Relaxed structures from a DFT study of CO2 adsorbed on Ir(211) precovered with 9.1 O per nm²

They can include metastable forms and reference structures, such as a clean host or a free molecule. Learned potentials proposed many of the starting structures, and made any amorphous part.

A slab (CIr72O12), relaxed in rev-vdW-DF2 with the first 36 atoms held:
85
Lattice="10.5678 0 0 -2.1136 10.3543 0 0 0 25" pbc="T T F"
Ir 9.511 0.863 6
Ir 7.397 2.589 6
Ir 5.284 4.314 6
Ir 3.17 6.04 6
Ir 1.057 7.766 6
Ir -1.057 9.492 6
Ir 3.523 0 6.788
Ir 1.409 1.726 6.788
Ir -0.705 3.451 6.788
Ir 7.75 5.177 6.788
Ir 5.636 6.903 6.788
Ir 3.523 8.629 6.788
Ir 5.988 0.863 7.575
Ir 3.875 2.589 7.575
Ir 1.761 4.314 7.575
Ir -0.352 6.04 7.575
Ir 8.102 7.766 7.575
Ir 5.988 9.492 7.575
Ir 0 0 8.363
Ir 8.454 1.726 8.363
Ir 6.341 3.451 8.363
Ir 4.227 5.177 8.363
Ir 2.114 6.903 8.363
Ir 0 8.629 8.363
Ir 2.466 0.863 9.151
Ir 0.352 2.589 9.151
Ir 8.806 4.314 9.151
Ir 6.693 6.04 9.151
Ir 4.579 7.766 9.151
Ir 2.466 9.492 9.151
Ir 7.045 0 9.938
Ir 4.932 1.726 9.938
Ir 2.818 3.451 9.938
Ir 0.705 5.177 9.938
Ir -1.409 6.903 9.938
Ir 7.045 8.629 9.938
Ir 9.5 0.849 10.725
Ir 7.393 2.57 10.7
Ir 5.266 4.306 10.7
Ir 3.159 6.027 10.725
Ir 1.052 7.747 10.7
Ir -1.074 9.484 10.7
Ir 1.396 1.723 11.457
Ir 9.864 3.439 11.457
Ir 7.738 5.163 11.493
Ir 5.623 6.901 11.457
Ir 3.523 8.615 11.457
Ir 1.397 10.34 11.495
Ir 5.987 0.87 12.296
Ir 3.882 2.589 12.296
Ir 1.764 4.317 12.308
Ir -0.353 6.048 12.296
Ir 8.109 7.767 12.296
Ir 5.99 9.495 12.308
Ir 8.409 1.706 13.148
Ir 6.34 3.451 13.054
Ir 4.217 5.129 13.147
Ir 2.068 6.882 13.149
Ir -0.001 8.628 13.056
Ir 8.443 10.306 13.149
Ir 2.507 0.856 13.807
Ir 8.791 4.354 13.803
Ir 6.735 6.034 13.803
Ir 2.45 9.53 13.808
Ir 0.356 2.594 13.865
Ir 4.583 7.772 13.866
Ir 4.947 1.744 14.654
Ir 2.804 3.47 14.679
Ir 0.721 5.169 14.681
Ir -1.395 6.92 14.659
Ir 7.033 8.644 14.681
Ir 4.952 10.347 14.68
O 0.786 0.805 14.85
O 9.086 2.657 14.848
O 5.013 5.982 14.847
O 2.745 7.834 14.85
O 6.247 1.19 15.964
O 4.14 2.907 15.963
O -0.107 6.348 15.971
O 8.355 8.069 15.97
O 1.892 4.474 16.055
O 6.119 9.652 16.055
O 6.989 4.282 16.848
C 6.504 3.707 17.747
O 6.029 3.143 18.65

A slab (CIr72O12), relaxed in rev-vdW-DF2 with the first 36 atoms held:
85
Lattice="10.5678 0 0 -2.1136 10.3543 0 0 0 25" pbc="T T F"
Ir 9.511 0.863 6
Ir 7.397 2.589 6
Ir 5.284 4.314 6
Ir 3.17 6.04 6
Ir 1.057 7.766 6
Ir -1.057 9.492 6
Ir 3.523 0 6.788
Ir 1.409 1.726 6.788
Ir -0.705 3.451 6.788
Ir 7.75 5.177 6.788
Ir 5.636 6.903 6.788
Ir 3.523 8.629 6.788
Ir 5.988 0.863 7.575
Ir 3.875 2.589 7.575
Ir 1.761 4.314 7.575
Ir -0.352 6.04 7.575
Ir 8.102 7.766 7.575
Ir 5.988 9.492 7.575
Ir 0 0 8.363
Ir 8.454 1.726 8.363
Ir 6.341 3.451 8.363
Ir 4.227 5.177 8.363
Ir 2.114 6.903 8.363
Ir 0 8.629 8.363
Ir 2.466 0.863 9.151
Ir 0.352 2.589 9.151
Ir 8.806 4.314 9.151
Ir 6.693 6.04 9.151
Ir 4.579 7.766 9.151
Ir 2.466 9.492 9.151
Ir 7.045 0 9.938
Ir 4.932 1.726 9.938
Ir 2.818 3.451 9.938
Ir 0.705 5.177 9.938
Ir -1.409 6.903 9.938
Ir 7.045 8.629 9.938
Ir 9.509 0.838 10.711
Ir 7.394 2.584 10.674
Ir 5.269 4.305 10.706
Ir 1.048 7.753 10.702
Ir -1.07 9.466 10.739
Ir 3.154 6.03 10.75
Ir 5.632 6.889 11.437
Ir 3.506 0 11.477
Ir 1.391 1.727 11.458
Ir 9.853 3.427 11.491
Ir 7.738 5.149 11.502
Ir 3.536 8.625 11.466
Ir 5.997 0.87 12.274
Ir 3.881 2.592 12.299
Ir 1.761 4.335 12.286
Ir -0.357 6.031 12.278
Ir 8.118 7.757 12.302
Ir 5.988 9.493 12.293
Ir 8.419 1.713 13.047
Ir 6.361 3.425 13.063
Ir 4.201 5.159 13.16
Ir 2.101 6.857 13.208
Ir -0.007 8.61 13.162
Ir 8.449 10.324 13.158
Ir 2.467 0.907 13.794
Ir 8.75 4.282 13.841
Ir 6.703 5.991 13.802
Ir 4.61 7.76 13.799
Ir 2.525 9.551 13.794
Ir 0.298 2.524 13.869
Ir 4.917 1.731 14.646
O 1.377 8.152 14.632
Ir 4.945 10.336 14.649
Ir 2.859 3.451 14.676
Ir 0.689 5.117 14.66
Ir 9.055 6.89 14.668
Ir 7.051 8.617 14.666
O 0.761 0.769 14.901
O 4.956 6.05 14.876
O -0.663 3.593 15.333
O 6.251 1.179 15.933
O -0.14 6.378 15.893
O 4.11 2.799 16.019
O 2.052 4.6 15.967
O 6.164 9.737 15.992
O 8.191 7.919 16.059
O 6.935 4.259 16.847
C 6.502 3.668 17.763
O 6.077 3.089 18.681

A slab (CIr72O12), relaxed in rev-vdW-DF2 with the first 36 atoms held:
85
Lattice="10.5678 0 0 -2.1136 10.3543 0 0 0 25" pbc="T T F"
Ir 9.511 0.863 6
Ir 7.397 2.589 6
Ir 5.284 4.314 6
Ir 3.17 6.04 6
Ir 1.057 7.766 6
Ir -1.057 9.492 6
Ir 3.523 0 6.788
Ir 1.409 1.726 6.788
Ir -0.705 3.451 6.788
Ir 7.75 5.177 6.788
Ir 5.636 6.903 6.788
Ir 3.523 8.629 6.788
Ir 5.988 0.863 7.575
Ir 3.875 2.589 7.575
Ir 1.761 4.314 7.575
Ir -0.352 6.04 7.575
Ir 8.102 7.766 7.575
Ir 5.988 9.492 7.575
Ir 0 0 8.363
Ir 8.454 1.726 8.363
Ir 6.341 3.451 8.363
Ir 4.227 5.177 8.363
Ir 2.114 6.903 8.363
Ir 0 8.629 8.363
Ir 2.466 0.863 9.151
Ir 0.352 2.589 9.151
Ir 8.806 4.314 9.151
Ir 6.693 6.04 9.151
Ir 4.579 7.766 9.151
Ir 2.466 9.492 9.151
Ir 7.045 0 9.938
Ir 4.932 1.726 9.938
Ir 2.818 3.451 9.938
Ir 0.705 5.177 9.938
Ir -1.409 6.903 9.938
Ir 7.045 8.629 9.938
Ir 9.508 0.839 10.716
Ir 7.388 2.577 10.69
Ir 5.267 4.301 10.706
Ir 3.16 6.032 10.733
Ir 1.052 7.743 10.707
Ir -1.075 9.482 10.703
Ir 3.536 8.632 11.447
Ir 1.389 1.725 11.472
Ir 9.857 3.43 11.486
Ir 7.746 5.157 11.506
Ir 5.626 6.891 11.458
Ir 1.386 10.341 11.497
Ir 5.985 0.861 12.287
Ir 3.878 2.588 12.301
Ir 1.773 4.332 12.298
Ir -0.337 6.048 12.279
Ir 8.11 7.766 12.299
Ir 5.986 9.487 12.303
Ir 8.418 1.718 13.056
Ir 6.373 3.433 13.071
Ir 4.22 5.128 13.144
Ir -0.007 8.618 13.061
Ir 2.067 6.874 13.198
Ir 8.438 10.333 13.159
Ir 2.501 0.853 13.813
Ir 8.762 4.292 13.84
Ir 6.745 6.031 13.797
Ir 2.455 9.516 13.797
Ir 0.315 2.566 13.863
Ir 4.578 7.786 13.863
Ir 7.119 0.062 14.666
Ir 4.949 1.744 14.658
Ir 2.881 3.42 14.672
Ir 0.656 5.189 14.666
Ir -1.411 6.965 14.666
Ir 7.035 8.657 14.678
O 5.02 5.993 14.835
O 0.787 0.801 14.879
O 2.756 7.841 14.879
O -0.662 3.627 15.344
O 2.071 4.638 15.897
O -0.071 6.48 15.934
O 6.285 1.23 15.952
O 4.107 2.807 16.036
O 8.302 8.065 16.004
O 6.146 9.703 16.045
O 6.917 4.334 16.861
C 6.503 3.732 17.778
O 6.099 3.141 18.698

A slab (CIr72O12), relaxed in rev-vdW-DF2 with the first 36 atoms held:
85
Lattice="10.5678 0 0 -2.1136 10.3543 0 0 0 25" pbc="T T F"
Ir 9.511 0.863 6
Ir 7.397 2.589 6
Ir 5.284 4.314 6
Ir 3.17 6.04 6
Ir 1.057 7.766 6
Ir -1.057 9.492 6
Ir 3.523 0 6.788
Ir 1.409 1.726 6.788
Ir -0.705 3.451 6.788
Ir 7.75 5.177 6.788
Ir 5.636 6.903 6.788
Ir 3.523 8.629 6.788
Ir 5.988 0.863 7.575
Ir 3.875 2.589 7.575
Ir 1.761 4.314 7.575
Ir -0.352 6.04 7.575
Ir 8.102 7.766 7.575
Ir 5.988 9.492 7.575
Ir 0 0 8.363
Ir 8.454 1.726 8.363
Ir 6.341 3.451 8.363
Ir 4.227 5.177 8.363
Ir 2.114 6.903 8.363
Ir 0 8.629 8.363
Ir 2.466 0.863 9.151
Ir 0.352 2.589 9.151
Ir 8.806 4.314 9.151
Ir 6.693 6.04 9.151
Ir 4.579 7.766 9.151
Ir 2.466 9.492 9.151
Ir 7.045 0 9.938
Ir 4.932 1.726 9.938
Ir 2.818 3.451 9.938
Ir 0.705 5.177 9.938
Ir -1.409 6.903 9.938
Ir 7.045 8.629 9.938
Ir 9.505 0.851 10.733
Ir 7.388 2.57 10.706
Ir 5.275 4.303 10.69
Ir 3.148 6.032 10.716
Ir 1.051 7.745 10.703
Ir -1.079 9.482 10.707
Ir 1.41 1.739 11.446
Ir 9.854 3.439 11.458
Ir 7.729 5.169 11.508
Ir 5.616 6.892 11.486
Ir 3.526 8.61 11.473
Ir 1.402 10.329 11.495
Ir 5.988 0.865 12.302
Ir 3.875 2.585 12.286
Ir 1.756 4.313 12.302
Ir -0.355 6.047 12.299
Ir 8.106 7.782 12.278
Ir 6.004 9.506 12.299
Ir 8.407 1.709 13.145
Ir 6.315 3.479 13.073
Ir 4.225 5.14 13.058
Ir -0.009 8.62 13.06
Ir 2.095 6.884 13.159
Ir 8.435 10.302 13.197
Ir 2.492 0.859 13.789
Ir 8.785 4.364 13.802
Ir 6.68 5.991 13.843
Ir 2.449 9.524 13.81
Ir 0.37 2.593 13.862
Ir 4.566 7.725 13.863
Ir 6.998 0.057 14.672
Ir 4.943 1.747 14.662
Ir 2.862 3.531 14.666
Ir 0.736 5.175 14.679
Ir -1.344 6.915 14.664
Ir 7.067 8.583 14.665
O 9.094 2.669 14.838
O 0.788 0.819 14.877
O 2.741 7.836 14.878
O 5.801 6.982 15.346
O 8.481 8.134 15.934
O 6.245 9.861 15.893
O 6.147 1.124 16.037
O 4.149 2.925 15.965
O 1.932 4.503 16.045
O -0.095 6.301 16.003
O 0.512 9.735 16.936
C -0.447 10.099 17.503
O 0.72 0.12 18.072

A slab (CIr72O12), relaxed in rev-vdW-DF2 with the first 36 atoms held:
85
Lattice="10.5678 0 0 -2.1136 10.3543 0 0 0 25" pbc="T T F"
Ir 9.511 0.863 6
Ir 7.397 2.589 6
Ir 5.284 4.314 6
Ir 3.17 6.04 6
Ir 1.057 7.766 6
Ir -1.057 9.492 6
Ir 3.523 0 6.788
Ir 1.409 1.726 6.788
Ir -0.705 3.451 6.788
Ir 7.75 5.177 6.788
Ir 5.636 6.903 6.788
Ir 3.523 8.629 6.788
Ir 5.988 0.863 7.575
Ir 3.875 2.589 7.575
Ir 1.761 4.314 7.575
Ir -0.352 6.04 7.575
Ir 8.102 7.766 7.575
Ir 5.988 9.492 7.575
Ir 0 0 8.363
Ir 8.454 1.726 8.363
Ir 6.341 3.451 8.363
Ir 4.227 5.177 8.363
Ir 2.114 6.903 8.363
Ir 0 8.629 8.363
Ir 2.466 0.863 9.151
Ir 0.352 2.589 9.151
Ir 8.806 4.314 9.151
Ir 6.693 6.04 9.151
Ir 4.579 7.766 9.151
Ir 2.466 9.492 9.151
Ir 7.045 0 9.938
Ir 4.932 1.726 9.938
Ir 2.818 3.451 9.938
Ir 0.705 5.177 9.938
Ir -1.409 6.903 9.938
Ir 7.045 8.629 9.938
Ir 9.5 0.849 10.725
Ir 7.393 2.57 10.7
Ir 5.266 4.306 10.7
Ir 3.159 6.027 10.726
Ir 1.052 7.747 10.7
Ir -1.074 9.483 10.7
Ir 1.396 1.724 11.457
Ir 9.864 3.438 11.457
Ir 7.737 5.163 11.495
Ir 5.623 6.9 11.458
Ir 3.523 8.616 11.457
Ir 1.397 10.339 11.493
Ir 5.988 0.87 12.296
Ir 3.882 2.59 12.295
Ir 1.764 4.318 12.308
Ir -0.354 6.047 12.295
Ir 8.109 7.767 12.297
Ir 5.991 9.493 12.307
Ir 8.409 1.704 13.149
Ir 6.34 3.45 13.056
Ir 4.217 5.129 13.15
Ir 2.067 6.882 13.15
Ir -0.001 8.628 13.055
Ir 8.444 10.306 13.148
Ir 2.508 0.857 13.8
Ir 8.79 4.352 13.807
Ir 6.736 6.034 13.808
Ir 2.451 9.53 13.803
Ir 0.355 2.595 13.865
Ir 4.583 7.771 13.866
Ir 4.946 1.743 14.659
Ir 2.805 3.465 14.68
Ir 0.72 5.171 14.682
Ir -1.385 6.916 14.656
Ir 7.029 8.649 14.679
Ir 4.949 10.346 14.681
O 0.786 0.806 14.849
O 9.086 2.656 14.85
O 5.015 5.983 14.85
O 2.744 7.835 14.848
O 6.235 1.173 15.97
O 4.118 2.88 15.975
O -0.111 6.343 15.979
O 8.372 8.087 15.957
O 1.888 4.468 16.054
O 6.117 9.648 16.057
O 0.519 9.581 16.884
C -0.412 9.97 17.481
O 0.782 0.014 18.079

A slab (Ir72O10), relaxed in rev-vdW-DF2 with the first 36 atoms held:
82
Lattice="10.5678 0 0 -2.1136 10.3543 0 0 0 25" pbc="T T F"
Ir 9.511 0.863 6
Ir 7.397 2.589 6
Ir 5.284 4.314 6
Ir 3.17 6.04 6
Ir 1.057 7.766 6
Ir -1.057 9.492 6
Ir 3.523 0 6.788
Ir 1.409 1.726 6.788
Ir -0.705 3.451 6.788
Ir 7.75 5.177 6.788
Ir 5.636 6.903 6.788
Ir 3.523 8.629 6.788
Ir 5.988 0.863 7.575
Ir 3.875 2.589 7.575
Ir 1.761 4.314 7.575
Ir -0.352 6.04 7.575
Ir 8.102 7.766 7.575
Ir 5.988 9.492 7.575
Ir 0 0 8.363
Ir 8.454 1.726 8.363
Ir 6.341 3.451 8.363
Ir 4.227 5.177 8.363
Ir 2.114 6.903 8.363
Ir 0 8.629 8.363
Ir 2.466 0.863 9.151
Ir 0.352 2.589 9.151
Ir 8.806 4.314 9.151
Ir 6.693 6.04 9.151
Ir 4.579 7.766 9.151
Ir 2.466 9.492 9.151
Ir 7.045 0 9.938
Ir 4.932 1.726 9.938
Ir 2.818 3.451 9.938
Ir 0.705 5.177 9.938
Ir -1.409 6.903 9.938
Ir 7.045 8.629 9.938
Ir 9.509 0.838 10.711
Ir 7.394 2.585 10.674
Ir 5.27 4.305 10.706
Ir 3.154 6.03 10.75
Ir 1.048 7.753 10.702
Ir -1.07 9.466 10.739
Ir 5.632 6.889 11.437
Ir 3.506 0 11.476
Ir 1.391 1.727 11.458
Ir 9.853 3.427 11.491
Ir 7.738 5.149 11.504
Ir 3.536 8.625 11.466
Ir 5.998 0.87 12.274
Ir 3.881 2.592 12.298
Ir 1.761 4.335 12.286
Ir -0.357 6.031 12.277
Ir 8.118 7.757 12.301
Ir 5.989 9.493 12.292
Ir 8.419 1.713 13.046
Ir 6.361 3.425 13.064
Ir 4.201 5.159 13.159
Ir 2.102 6.857 13.207
Ir -0.008 8.609 13.162
Ir 8.449 10.325 13.158
Ir 2.467 0.907 13.793
Ir 8.749 4.281 13.843
Ir 6.703 5.99 13.806
Ir 4.611 7.761 13.798
Ir 2.524 9.552 13.793
Ir 0.298 2.525 13.868
O 1.377 8.153 14.632
Ir 4.943 10.336 14.649
Ir 4.92 1.733 14.65
Ir 2.86 3.45 14.676
Ir 0.691 5.117 14.659
Ir 9.056 6.893 14.666
Ir 7.052 8.618 14.665
O 0.761 0.77 14.9
O 4.958 6.05 14.876
O -0.663 3.595 15.333
O 6.238 1.161 15.94
O -0.137 6.381 15.889
O 4.1 2.789 16.021
O 2.051 4.597 15.967
O 6.16 9.732 15.992
O 8.198 7.928 16.057
